## the aqueous conversion of [Sn(C2HO4)(H2O)3]⁺ (roughly square pyramidal, singlet, ligand bound by 2 carboxyl O, protonated at carboxyl O) to [Sn(C2HO4)(H2O)2]⁺ (seesaw, singlet, ligand bound by 2 carboxyl O, protonated at carboxyl O), balanced by liquid water; ligand, in any protonation state: oxalate
PBE0-D3(BJ)/SMD//B3LYP-D4 with no outer waters results
remark: not checked against measurements
change in standard Gibbs free energy at 25 °C: -4.9 kJ/mol

## aqueous conversion of [Cd(C2H7O7P2)(H2O)4]⁺ (octahedral, singlet, ligand bound by 1 alcohol OH and 1 phosphoryl O, protonated at coordinated alcohol O and phosphoryl O ×3) to [Cd(C2H7O7P2)(H2O)3]⁺ (octahedral, singlet, ligand bound by 1 alcohol OH and 2 phosphoryl O, protonated at coordinated alcohol O and phosphoryl O ×3), balanced by liquid water; ligand, in any protonation state: 1-hydroxyethane-1,1-diphosphonate
ωB97M-V/SMD//B3LYP-D4 with no outer waters results
remark: not checked against measurements
change in standard Gibbs free energy at 25 °C: -3.0 kJ/mol

## the aqueous conversion of [Mo(C2H3O2)(OH)3(H2O)2] (distorted octahedral, triplet, ligand bound by 1 carboxyl O) to [Mo(C2H3O2)(OH)3(H2O)] (trigonal bipyramidal, triplet, ligand bound by 1 carboxyl O), balanced by liquid water; ligand, in any protonation state: acetate
PBE0-D3(BJ)/SMD//B3LYP-D4 with no outer waters results
remark: not checked against measurements
change in standard Gibbs free energy at 25 °C: -5.8 kJ/mol

## aqueous conversion of [Y(C2O4)2(H2O)4]⁻ (dodecahedral, singlet, ligand bound by 4 carboxyl O) to [Y(C2O4)2(H2O)5]⁻ (capped square antiprismatic, singlet, ligand bound by 4 carboxyl O), balanced by liquid water; ligand, in any protonation state: oxalate
LC-ωPBE-D3(BJ)/SMD//B3LYP-D4 with no outer waters results
remark: not checked against measurements
change in standard Gibbs free energy at 25 °C: 26.3 kJ/mol

## aqueous conversion of [Ge(H3SiO4)(H2O)3]⁺ (seesaw, singlet, ligand bound by 1 O, protonated at O ×3) to [Ge(H3SiO4)(H2O)2]⁺ (trigonal pyramidal, singlet, ligand bound by 1 O, protonated at O ×3), balanced by liquid water; ligand, in any protonation state: silicate
PBE0-D3(BJ)/SMD//B3LYP-D4 with no outer waters results
remark: not checked against measurements
change in standard Gibbs free energy at 25 °C: -5.7 kJ/mol

## aqueous conversion of [Mo(C4H3O6)(OH)(H2O)2] (octahedral, triplet, ligand bound by 1 alcohol O and 2 carboxyl O, protonated at alcohol O) to [MoO(C4H4O6)(H2O)3] (octahedral, singlet, ligand bound by 1 alcohol O and 1 carboxyl O, protonated at alcohol O and carboxyl O), balanced by liquid water; ligand, in any protonation state: L-tartrate
r2SCAN-D4/SMD//B3LYP-D4 with no outer waters results
remark: not checked against measurements
change in standard Gibbs free energy at 25 °C: 48.4 kJ/mol

## aqueous conversion of [Ag(NO3)2(H2O)2]⁻ (roughly seesaw, singlet, ligand bound by 2 O) to [Ag(NO3)2(H2O)]⁻ (seesaw, singlet, ligand bound by 3 O), balanced by liquid water; ligand, in any protonation state: nitrate
PBE0-D3(BJ)/SMD//B3LYP-D4 with no outer waters results
remark: not checked against measurements
change in standard Gibbs free energy at 25 °C: -10.6 kJ/mol